First-principles data

With DFT (r2SCAN), we obtain for SrIr (Cmcm) a V_zz(Sr) of 3.75 ×10²¹ V/m², a η of the EFG at Sr of 0.18, a magnitude of C_Q(Sr) of 27.7 MHz and a highest-frequency Sr NQR line of 4.60 MHz.

Calculations on C16H14IN5 (P2_1) with r²SCAN+rVV10 shifted to the HSE06 gap yield a static index of refraction (electronic only) of 1.77, an ε_∞ of 3.14, an index of refraction at 589 nm of 1.81, a long-wavelength refractive-index anisotropy of 0.172, a Δn(589 nm) of 0.192 and a V-number of 27.

Calculations on CsIn4Br5 (I4/mmm) with r²SCAN+rVV10 yield a n(Cs 5p) per atom summed over filled states of 6.0, an occupied Cs 5p band centre relative to the VBM of -7.97 eV, a n(In 5s) per atom summed over filled states of 1.9, an occupied In 5s band centre relative to the VBM of -3.00 eV, a n(In 5p) per atom summed over filled states of 0.8 and a n(Br 4p) per atom summed over filled states of 5.4.

With DFT (r2SCAN), we obtain for Ni4Be3Si (R-3m) a width of the photon-energy range with hyperbolic dispersion of 0.00 eV and an average interband dielectric loss factor ε″ over the 800–2500 nm band of 22.

With DFT (r2SCAN), we obtain for CaLa2H8 (Immm) a magnitude of C_Q(La) of 26.8 MHz and a highest-frequency La NQR line of 5.64 MHz.

With DFT (r2SCAN), we obtain for WNiRh (Imm2) a ⟨V_Bader⟩(W) of 13.7 Å³, a ⟨V_Bader⟩(Ni) of 11.2 Å³ and a ⟨V_Bader⟩(Rh) of 15.0 Å³.

Calculations on Ti2Ta4C3P3 (C2/c) with DFT (r2SCAN) yield a ρλ along the worst axis of 20.0 ×10⁻¹⁶ Ω m².

With DFT (r2SCAN), we obtain for HfMn2Al5 (I4/mmm) a net magnetization of 0.70 Bohr magnetons per atom.

With DFT (r2SCAN), we obtain for Ta2Ni3Si Laves phase an abs(m_spin) on Ta (SOC) of 0.44 μ_B, an abs(m_spin) on Ni (SOC) of 0.56 μ_B and a total spin moment (SOC included) of 2.83 μB per formula unit.

Calculations on Na2CePa2Se6 (C2/m) with r²SCAN+rVV10 yield a Pa–Se nearest-neighbor distance of 2.89 Å, a Ce–Se nearest-neighbor distance of 2.98 Å and a Na–Se nearest-neighbor distance of 3.00 Å.

With DFT (r2SCAN), we obtain for La2TiP2N6 (R-3m) an electron DOS effective mass of 1.3 m₀, a N_c at room temperature of 3.5e+19 per cm³, an energy separation between the two lowest conduction bands of 0.07 eV, a hole eff. mass of 0.62 m₀, a m_h* (DOS) of 0.63 m₀ and a N_v at room temperature of 1.2e+19 per cm³.

Calculations on RbCeBeSe4 (P21/m) with r²SCAN+rVV10 yield a formation enthalpy of -1.39 eV atom⁻¹.

Calculations on CaZrSb2 (R3m) with r²SCAN+rVV10 yield a mean atoms-in-molecules (AIM) charge on Ca of 1.39 e, a mean atoms-in-molecules (AIM) charge on Zr of 1.58 e and a mean atoms-in-molecules (AIM) charge on Sb of -1.49 e.

With DFT (r2SCAN), we obtain for MgPt6Zn5 (Immm) a stiffness coefficient c44 of 86.0 GPa, a stiffness coefficient c55 of 109 GPa and a stiffness coefficient c66 of 86.5 GPa.

With DFT (r2SCAN), we obtain for Sr5V2N6 (C2/c) an average volume per atom of 17.4 Å^3/atom.

Calculations on A15 Ti3Ir (Pm-3n) with DFT (r2SCAN) yield a V_zz(Ti) of 5.88 ×10²¹ V/m², a η of the EFG at Ti of 0.02, a magnitude of C_Q(Ti) of 35.1 MHz and a highest-frequency Ti NQR line of 7.52 MHz.

Calculations on CaFe2I8 (C2/m) with r²SCAN+U+rVV10 yield a ⟨V_Bader⟩(Ca) of 14.5 Å³, a ⟨V_Bader⟩(Fe) of 14.1 Å³ and a ⟨V_Bader⟩(I) of 50.3 Å³.

With DFT (r2SCAN), we obtain for Ca3Al4Si2 (C2/m) a n(Al 3p) per atom summed over filled states of 2.7, an occupied Al 3p band center relative to the Fermi level of -2.67 eV, a n(Si 3p) per atom summed over filled states of 3.5 and an occupied Si 3p band center relative to the Fermi level of -2.91 eV.

Calculations on MgIrSb (F-43m) with DFT (r2SCAN) yield a reflectivity at 450 nm of 50 %, a reflectivity at 550 nm of 47 %, a reflectivity at 633 nm of 45 % and a reflectivity at 650 nm of 47 %.

Calculations on Ba5P2 (C2/c) with r²SCAN+rVV10 yield a net magnetization of 0.28 Bohr magnetons per atom.

Calculations on iridium disulphide (C2/m) with DFT (r2SCAN) yield a 5d-projected local density of states at the Fermi level per eV per iridium atom of 0.33 and a 3p-projected local density of states at the Fermi level per eV per sulfur atom of 0.31.

Calculations on Ca2Au5Ge2 (P4/mmm) with DFT (r2SCAN) yield a V_zz(Ge) of 7.23 ×10²¹ V/m², a η of the EFG at Ge of 0.00, a magnitude of C_Q(Ge) of 34.2 MHz and a highest-frequency Ge NQR line of 5.71 MHz.

With DFT (r2SCAN), we obtain for Ti2Pd3Au (P4mm) a mean atoms-in-molecules (AIM) charge on Ti of 1.57 e, a mean atoms-in-molecules (AIM) charge on Pd of -0.76 e and a mean atoms-in-molecules (AIM) charge on Au of -0.86 e.

Calculations on K3ScSb2S6 (C2/m) with hybrid DFT (HSE06) yield a calculated band gap E_g of 2.09 eV.